Formula  System  Method  Remark  Lower limit of the common logarithm of the Ru(0001)-to-SiO2 uptake-rate ratio at 150 °C  Lower limit of the common logarithm of the Ru(0001)-to-SiO2 uptake-rate ratio at 250 °C  Lower limit of the common logarithm of the Ru(0001)-to-SiO2 uptake-rate ratio at 350 °C  Maximum log10 ratio of uptake rates, Ru(0001) over SiO2, at 150 °C (upper bound)  Maximum log10 ratio of uptake rates, Ru(0001) over SiO2, at 250 °C (upper bound)  Maximum log10 ratio of uptake rates, Ru(0001) over SiO2, at 350 °C (upper bound)
bare Ru(0001) vs. a-SiO2 (4.1 OH/nm²)  initial uptake of RuO4 after the inhibitor aniline (100 Pa; a full layer wherever it stays), P_prec = 10 Pa  transition-state theory on rev-vdW-DF2//r2SCAN+rVV10 (no better than guessing on published processes)  this method missed its lab check on sticking probabilities; first steps on ideal surfaces, not a film's selectivity; one patch of a glass that a learned potential made; the limits are for a further step that takes 1 s or no time; the slab has a lower form; this approach missed its lab check on selectivity; uptake on Ru(0001) may be too high  12.2  10.7  9.6  24.7  23.1  21.9